Calculated properties

transition-state theory on ωB97M-V//r²SCAN+rVV10 gives the reaction OH* + iPrOH → OiPr* + H2O (iPrOH = isopropanol) on amorphous SiO2 with a methylated surface, used as a model of SiOCH, having 2.8 Si-CH3 and 1.4 OH per square nanometer (1.45 nm² cell, gas at 10 Pa) (remark: r2SCAN+rVV10 missed its lab check on sticking probabilities; one patch of a glass that a learned potential made; the slab may have a lower form) a log10 of the net rate per site in s⁻¹, ignoring competing reactions (150 °C) of -7.9, a log10 of the net rate per site in s⁻¹, ignoring competing reactions (250 °C) of -6.6, a log10 of the net rate per site in s⁻¹, ignoring competing reactions (350 °C) of -5.7 and a log10 of the net rate per site in s⁻¹, ignoring competing reactions (450 °C) of -5.1.

r2SCAN gives O_i in low-density a-InGaZnO4 (ρ = 5.53 g/cm³) (at a site where it rests at charge 0 as a peroxide ion, with O bonded to Zn at 2.00 Å, In at 2.12 Å, Zn at 2.35 Å, In at 2.64 Å, and O bonded to In at 2.09 Å) (remark: a learned potential made the glass; not checked against measurements, and a related check on crystals missed; the RPA puts such levels lower in energy; one site in one model) a transition level below conduction band (0/-2) of 1.33 eV.